First-principles data

With DFT-PBEsol, we obtain for AlGa2N3 (P3m1) (+4.5% biaxial strain parallel to (0001)) a lowest zone-center optical phonon frequency (negative if imaginary) of 123.6 cm⁻¹.
Calculations on ordered Sr0.5Ba0.5Hf0.5Ti0.5O3 (P4/mmm) with DFT-PBEsol yield a lowest zone-center optical phonon frequency (negative if imaginary) of -229.4 cm⁻¹.